Simulation summary

| crystal | space group | system | functional | calculated VBM–CBM gap [eV] |
|---|---|---|---|---|
| SnSiO4 | Pmn21 | - | PBEsol | 2.01 |
| InGa4Sb5 | R3m | - | SG4 | 0.00 |
| Ta3P5 | Cmcm | (010) in-plane biaxial strain of -1.5% | HISS+SOC | 0.00 |
| Ta2CuAgAl2 | C2/m | - | HSE06 | 0.00 |